First-principles data

transition-state theory on rev-vdW-DF2//r²SCAN+rVV10 gives bis(cyclopentadienyl)ruthenium adsorbed on clean TiN(100) surface (1.16 nm² cell, gas at 10 Pa) (remark: not checked against measurements) a log10 of the equilibrium fractional coverage by the intact molecule, ignoring reactions (250 °C) of -6.9.
transition-state theory on HSE06-D3(BJ)//r²SCAN+rVV10 predicts that tricarbonyl(trimethylenemethane)ruthenium adsorbed on a full inhibitor layer of acetic acid (bound by AcOH + OH* → C2H3O2* + H2O; 5.4 per nm²), less one molecule per cell, on amorphous Al₂O₃ with 7.2×10¹⁴ OH/cm² (1.11 nm² cell, gas at 10 Pa) (remark: not checked against measurements; one patch of a glass that a learned potential made; the reference layer relaxed to a lower form; the slab has a lower form; with estimated vibrations) has a log10 of the equilibrium fractional coverage by the intact molecule, ignoring reactions (250 °C) of -8.6.
transition-state theory on HSE06-D3(BJ)//r²SCAN+rVV10 gives Si2Cl6 adsorbed on a full inhibitor layer of (dimethylamino)trimethylsilane (bound by SiMe3(NMe2) + H* → SiC3H9* + C2H7N; 2.8 per nm²) on amorphous SiO₂ with 4.1×10¹⁴ OH/cm² (1.45 nm² cell, gas at 10 Pa) (remark: not checked against measurements; one patch of a glass that a learned potential made; the slab has a lower form; with estimated vibrations) a log10 of the equilibrium fractional coverage by the intact molecule, ignoring reactions (400 °C) of -9.1.
transition-state theory on HSE06-D3(BJ)//r²SCAN+rVV10 gives B2H6 adsorbed on Si(110) surface with each topmost Si atom capped by one hydrogen atom (1.25 nm² cell, gas at 10 Pa) (remark: not checked against measurements) a log10 of the equilibrium fractional coverage by the intact molecule, ignoring reactions (250 °C) of -8.5.
transition-state theory on ωB97M-V//r²SCAN+rVV10 predicts that tetrakis(dimethylamido)titanium adsorbed on a full inhibitor layer of acetic acid (bound by AcOH + NH2* → C2H3O2* + NH3; 4.3 per nm²), less one molecule per cell, on amorphous Si3N4 with 4.3 NH2 and 4.3 NH per nm² (1.16 nm² cell, gas at 10 Pa) (remark: not checked against measurements; one patch of a glass that a learned potential made; the slab has a lower form; with estimated vibrations) has a log10 of the equilibrium fractional coverage by the intact molecule, ignoring reactions (250 °C) of -6.1.
transition-state theory on r²SCAN+rVV10 gives HfCl4 adsorbed on a full inhibitor layer of trimethoxy(propyl)silane (bound by Si(nPr)(OMe)3 + H* → SiC5H13O2* + CH4O; 2.0 per nm²), less one molecule per cell, on amorphous TiO₂ with 4.1×10¹⁴ OH/cm² (1.46 nm² cell, gas at 10 Pa) (remark: not checked against measurements; one patch of a glass that a learned potential made; with estimated vibrations) a log10 of the equilibrium fractional coverage by the intact molecule, ignoring reactions (250 °C) of 0.0.
transition-state theory on optB88-vdW//r²SCAN+rVV10 predicts that HfCl4 adsorbed on a full inhibitor layer of butanethiol (bound by BuSH + OH* → C4H9S* + H2O; 5.7 per nm²) on wz-CoO(0001) with 5.7 bridging OH nm⁻², as a model of the native oxide on cobalt (1.40 nm² cell, gas at 10 Pa) (remark: not checked against measurements; this method nearly closes the oxide's gap; with estimated vibrations) has a log10 of the equilibrium fractional coverage by the intact molecule, ignoring reactions (250 °C) of -9.3.
transition-state theory on r²SCAN+rVV10 gives MoO2Cl2 adsorbed on a full inhibitor layer of acetylacetone (enol) (bound by Hacac → C5H7O2* + H*; 2.6 per nm²) on clean C54-TiSi₂(001) surface (1.57 nm² cell, gas at 10 Pa) (remark: not checked against measurements; the adsorbed precursor is ionized, so this holds only at about one per cell; the slab has a lower form; with estimated vibrations) a log10 of the equilibrium fractional coverage by the intact molecule, ignoring reactions (400 °C) of -5.4.
transition-state theory on rev-vdW-DF2//r²SCAN+rVV10 gives bis(tert-butylimido)bis(dimethylamido)molybdenum adsorbed on a full inhibitor layer of (dimethylamino)trimethylsilane (bound by SiMe3(NMe2) → SiC5H14N* + ½ H2; 2.0 per nm²), less one molecule per cell, on clean molybdenum (110) surface (1.54 nm² cell, gas at 10 Pa) (remark: not checked against measurements; with estimated vibrations) a log10 of the equilibrium fractional coverage by the intact molecule, ignoring reactions (250 °C) of 0.0.
transition-state theory on rev-vdW-DF2//r²SCAN+rVV10 gives (cyclopentadienyl)tris(dimethylamido)hafnium adsorbed on a full inhibitor layer of acetic acid (bound by AcOH → C2H3O2* + ½ H2; 7.6 per nm²) on clean ruthenium (0001) surface (1.57 nm² cell, gas at 10 Pa) (remark: not checked against measurements; with estimated vibrations) a log10 of the equilibrium fractional coverage by the intact molecule, ignoring reactions (250 °C) of -11.3.
transition-state theory on ωB97M-V//r²SCAN+rVV10 gives HfCl4 adsorbed on a full inhibitor layer of ethanol (bound by EtOH + OH* → C2H5O* + H2O; 5.9 per nm²), less one molecule per cell, on amorphous HfO₂ with 6.7×10¹⁴ OH/cm² (1.19 nm² cell, gas at 10 Pa) (remark: not checked against measurements; it binds more strongly between the inhibitors; one patch of a glass that a learned potential made; rates may be too high at low temperature; with estimated vibrations) a log10 of the equilibrium fractional coverage by the intact molecule, ignoring reactions (250 °C) of -7.0.
transition-state theory on r²SCAN+rVV10 predicts that bis(ethylcyclopentadienyl)ruthenium adsorbed on a full inhibitor layer of butanal (bound by butanal + H* → C4H9O*; 3.0 per nm²), less one molecule per cell, on hydroxylated monoclinic ZrO2(-111), with 4.5 bridging OH per nm² (1.33 nm² cell, gas at 10 Pa) (remark: not checked against measurements; with estimated vibrations) has a log10 of the equilibrium fractional coverage by the intact molecule, ignoring reactions (250 °C) of -4.2.
transition-state theory on rev-vdW-DF2//r²SCAN+rVV10 predicts that HfCl4 adsorbed on a full inhibitor layer of methanesulfonic acid (bound by MeSO3H → CH3SO3* + ½ H2; 6.1 per nm²) on clean tungsten (110) surface (1.48 nm² cell, gas at 10 Pa) (remark: not checked against measurements; with estimated vibrations) has a log10 of the equilibrium fractional coverage by the intact molecule, ignoring reactions (250 °C) of -5.9.
transition-state theory on optB88-vdW//r²SCAN+rVV10 predicts that (cyclopentadienyl)tris(dimethylamido)hafnium adsorbed on amorphous WO₃ with 4.1 × 10¹⁴ OH/cm² (model of W native oxide) (1.46 nm² cell, gas at 10 Pa) (remark: not checked against measurements; one patch of a glass that a learned potential made) has a log10 of the equilibrium fractional coverage by the intact molecule, ignoring reactions (250 °C) of -1.3.
transition-state theory on rev-vdW-DF2//r²SCAN+rVV10 gives bis(ethylcyclopentadienyl)ruthenium adsorbed on a full inhibitor layer of acetylacetone (enol) (bound by Hacac + OH* → C5H7O2* + H2O; 2.8 per nm²) on Cu₂O(100) with 5.6 bridging OH/nm² (model of native copper oxide) (1.43 nm² cell, gas at 10 Pa) (remark: not checked against measurements; with estimated vibrations) a log10 of the equilibrium fractional coverage by the intact molecule, ignoring reactions (250 °C) of -9.9.
transition-state theory on optB88-vdW//r²SCAN+rVV10 predicts that MoCl5 adsorbed on AlN(0001) fully covered by NH₂ and NH₃ in a 3:1 ratio, one per top Al site (1.00 nm² cell, gas at 10 Pa) (remark: not checked against measurements; includes a surface proton's move; the polar slab has an unscreened field) has a log10 of the equilibrium fractional coverage by the intact molecule, ignoring reactions (250 °C) of -4.4.
transition-state theory on optB88-vdW//r²SCAN+rVV10 gives (cyclopentadienyl)tris(dimethylamido)hafnium adsorbed on a full inhibitor layer of hexanethiol (bound by HexSH → C6H13S* + ½ H2; 6.1 per nm²) on clean copper (111) surface (1.48 nm² cell, gas at 10 Pa) (remark: not checked against measurements; with estimated vibrations) a log10 of the equilibrium fractional coverage by the intact molecule, ignoring reactions (250 °C) of -9.8.
transition-state theory on HSE06-D3(BJ)//r²SCAN+rVV10 gives GeH4 adsorbed on amorphous Si₂N₂O surface terminated with 1.7 NH₂, 3.4 OH and 3.4 NH groups per nm² (1.18 nm² cell, gas at 10 Pa) (remark: not checked against measurements; one patch of a glass that a learned potential made; the slab has a lower form) a log10 of the equilibrium fractional coverage by the intact molecule, ignoring reactions (250 °C) of -7.5.
transition-state theory on HSE06-D3(BJ)//r²SCAN+rVV10 gives bis(ethylcyclopentadienyl)ruthenium adsorbed on a full inhibitor layer of (dimethylamino)trimethylsilane (bound by SiMe3(NMe2) + H* → SiC3H9* + C2H7N; 3.9 per nm²), less one molecule per cell, on amorphous Ta₂O₅ with 4.7×10¹⁴ OH/cm² (1.27 nm² cell, gas at 10 Pa) (remark: not checked against measurements; crowded by its periodic images; one patch of a glass that a learned potential made; the slab has a lower form; with estimated vibrations) a log10 of the equilibrium fractional coverage by the intact molecule, ignoring reactions (250 °C) of -7.5.
transition-state theory on optB88-vdW//r²SCAN+rVV10 gives MoOF4 adsorbed on amorphous RuO₂ film on Ru(0001) bearing 3.8 OH/nm² (model of the native oxide on Ru) (1.57 nm² cell, gas at 10 Pa) (remark: not checked against measurements; a structure isn't fully relaxed; its electronic state is in doubt; one patch of a glass that a learned potential made; the reference surface relaxed to a lower form) a log10 of the equilibrium fractional coverage by the intact molecule, ignoring reactions (250 °C) of 0.0.